| crystal | system | method | result |
|---|---|---|---|
| CH3N adsorbed on Al-terminated D023-ZrAl3(110) | - | rev-vdW-DF2 | smallest bond length between N of the adsorbate and Al of the surface 1.88 Å; smallest bond length between N of the adsorbate and Zr of the surface 2.41 Å; d_C–H of the adsorbed species 1.10 Å; d_C–N of the adsorbed species 1.48 Å |
| W(NtBu)2(NMe2)2 adsorbed on bare Al(111) | molecularly adsorbed at 0.69 per nm² | vdW-DF2 | shortest N_ads–Al_surf bond distance 2.06 Å |